Computed values

- BaSrSnO4 (Cmcm): HSE12 (remark: doubtful: it includes the strain energy of another functional's geometry) mixing energy relative to Ba2SnO4 and Sr2SnO4 in the I4/mmm structure 12.95 meV/atom
- HfZrPtTe6 (P3m1, #156), neutral Te vacancy (VTe) (site 4 of 6), 36-atom simulation cell: MS-PBEl D(E) averaged from about 0.4 eV below to about 0.4 eV above E_F 0.322 states/eV per atom
- NpAsTe (P4/nmm, #129): LDA D(E) averaged from about 0.4 eV below to about 0.4 eV above E_F 2.308 states/eV per atom, spin polarization near the Fermi level 89.86 %, maximum site-projected spin moment 3.331 μB
- CaAg2GeS4 (I222), (100) surface, 6.8 Å film: HSE06 theoretical electronic band gap 2.3 eV